DFT results

According to HSE06 ΔSCF on r2SCAN+rVV10 geometries, a surface F atom (bonded to 2 Hf, and to Hf of the adsorbate; 2.0 Å below the adsorbate-free surface's top heavy atom) beside intact adsorbed Hf(NMe2)4 on amorphous HfO2 with 6.7 F per nm² (coverage 0.84 per nm²) (remark: its lab check passed, but had no case like this; one small patch, and a learned potential made the glass; the surface is metastable, as it has a lower form) has a F 1s binding energy (referenced to the vacuum level of the adsorbate-free surface, calibrated to one measured line) of 691.17 eV.